## RuRh4Ni (space group Amm2)
GGA-PBEsol results
total magnetic moment per atom: 0.06 Bohr magnetons per atom

## Co2AgSb4 (space group R-3m, no. 166)
OFR2 results
remark: doubtful: it includes the strain energy of another functional's geometry
formation energy: -0.01 eV per atom

## Hf2FeIr3 (space group Cmmm, no. 65)
r2SCAN meta-GGA results
volume per atom: 15.8 Å³/atom

## Sr2CaB2Se6 (space group C2/m, no. 12)
N12 results
electron band mass: 0.90 m0

## CuScSeTe (space group R3m, no. 160), uniaxial strain ε = -1.5% along [11-20]
B3PW91 results
theoretical lowest direct band-gap energy E_dir: 1.978 eV

## InSiTe3, freestanding sheet, in-plane strain: -3%, biaxial
HSEsol results
conduction band minimum below the vacuum level: 4.11 eV

## Zr3Ti3C2N4 (space group Pmm2, no. 25), +2.4% strain along the [010] axis, no transverse cell relaxation
GGA-PBEsol results
electronic density of states near the Fermi level (within about 0.4 eV): 0.342 states/eV per atom
strain energy E_s: 9.889 meV per atom
stress along the uniaxial loading direction (positive for tension): 11.68 GPa

## Mn2Co3Si (space group P-3m1, no. 164)
r2SCAN meta-GGA results
electronic density of states near the Fermi level (within about 0.2 eV): 0.297 states/eV per atom
electron spin polarization in an energy window around E_F: 97.79 %
maximum local spin moment: 3.137 Bohr magnetons

## RuO4 (space group C2/c, no. 15), -3% (100) biaxial strain, out-of-plane dimension fixed
rev-vdW-DF2 results
electron band mass: 2.35 m0

## UO2Cl2 (space group R-3m)
r2SCAN+D3(BJ) results
formation energy: -2.57 eV per atom
expt.: UO2Cl2 (Pnma): formation enthalpy -1243.9 kJ/mol (298.15 K)

## WTiO4 (space group I4_1md, no. 109), biaxial ε_∥ = +1.6%, (001) plane
GGA-PBEsol results
strain energy E_s: 6.500 meV per atom
half-trace of the in-plane stress tensor (compression negative): 6.072 GPa

## CrIrZn4 (space group C2/m)
GGA-PBEsol results
remark: not the ground state
volume per atom: 13.4 Å³/atom